Calculated properties

Within HSE06 on r2SCAN geometries, an O atom (bonded to 3 Ga and 1 Zn; to 2 Ga and 1 Zn without the defect; 3.07 Å from the defect) at an O vacancy holding one H (charge +1; as H on metal; the missing O was bonded to 2 Ga and 1 Zn; nearest metals Ga at 1.7 Å, Zn at 1.8 Å, Ga at 3.0 Å, Zn at 3.3 Å and Ga at 3.5 Å) in amorphous ternary oxide containing gallium and zinc in a mole ratio of 2 to 1 (remark: such values missed their lab check; a learned potential made the glass) is found to have a ¹⁷O C_Q of 2.50 MHz.

An O atom (bonded to 2 Ga and 1 Zn; to 2 Ga and 2 Zn without the defect; 2.49 Å from the defect) at an O vacancy holding one H (charge +1; as H on metal; the missing O was bonded to 3 Ga; nearest metals Ga at 1.6 Å, Ga at 2.0 Å, Ga at 3.0 Å, Ga at 3.1 Å and Zn at 3.3 Å) in amorphous ternary oxide containing gallium and zinc in a mole ratio of 5 to 1 was studied in LAK on r2SCAN geometries (remark: such values missed their lab check; a learned potential made the glass; includes a lasting rearrangement of the glass), where its ¹⁷O C_Q equals 4.62 MHz.

Within r2SCAN with semicore states, an O atom (bonded to 1 In and 2 Ga at 1.85 to 2.13 Å) in amorphous ternary oxide containing indium and gallium in a mole ratio of 1 to 2 (defect-free, quenched sample 5) (remark: such values missed their lab check; a learned potential made the glass) is found to have a ¹⁷O C_Q of -5.12 MHz.

An O atom (bonded to 1 In, 1 Ga and 1 Zn; 3.23 Å from the defect) at interstitial H (charge -1; as a hydroxyl; nearest metals Ga at 2.3 Å, Ga at 2.6 Å, Zn at 2.6 Å, Ga at 2.7 Å and In at 2.9 Å) in amorphous 3:2:1 indium-gallium-zinc oxide was studied in DFT (r2SCAN) (remark: such values missed their lab check; a learned potential made the glass; it may ionize in a larger cell; metals trap two of the electrons, and in HSE06 such forms are almost never as stable as charge +1), where its ¹⁷O C_Q equals -3.91 MHz and its asymmetry parameter of the nuclear quadrupole interaction equals 0.52.